When Rb3 Te11 Ti3 in P2_1/c, no. 14 is calculated with r2SCAN+rVV10, the formation energy per atom is -0.8 eV/atom.
When F10 K4 Mn3 in I4/mmm, no. 139 is calculated with HSE06, the calculated electronic band gap is 5.0 eV.
We ran r2SCAN+rVV10 on Rb2AgHg2Cl8 in C2/m and found that its effective hole mass parallel to b is 2.6 m_0.
We ran r2SCAN on In1 Na1 O2 in R-3m, no. 166 and found that its magnitude of the In quadrupole coupling constant is 84.0 MHz, its maximum indium nuclear quadrupole resonance (NQR) frequency is 14.0 MHz, its principal EFG component Vzz at the O site is -2.18 ×10²¹ V/m², its η of the EFG at O is 0.00, its magnitude of the O quadrupole coupling constant is 1.35 MHz and its maximum oxygen nuclear quadrupole resonance (NQR) frequency is 0.406 MHz.